[optB86b-vdW] stack of α-In2Se3-type In2S3 (fourfold side up), α-In2Se3-type In2S3 (fourfold side down) and α-In2Se3-type In2S3 (fourfold side down) (bottom to top) in AcBbA BcCaB CaAbC stacking, stacking listed bottom to top, anions in uppercase (remark: not checked against measurements; rough, as the gap is nearly or fully closed): binding energy per pair of adjacent layers = 19.47 meV/Å², Δφ (electrostatic potential in vacuum, above minus below) = -1011.9 mV, 2D polarization Pz (+z upward, normal to the layers) = -8.960 pC/m
[LDA] 5-layer stack of BN in Ab Ca Ac Cb Bc stacking, stacking listed bottom to top, anions in uppercase (remark: not checked against measurements; the LDA lacks long-range dispersion): binding energy per pair of adjacent layers = 10.16 meV/Å²
[LDA] 5-layer stack of MoS2 in AbA BcB AbA BaB CbC stacking, stacking listed bottom to top, anions in uppercase (remark: not checked against measurements; the LDA lacks long-range dispersion): binding energy per pair of adjacent layers = 12.66 meV/Å²
[LDA] antiparallel bilayer of WS2 on MoS2 sliding from AbA BaB to AbA CbC stacking, site order bottom to top, uppercase = anion, coherently strained layers (remark: not checked against measurements; the LDA lacks long-range dispersion): interlayer binding energy Eb (AbA BaB stacking) = 12.91 meV/Å²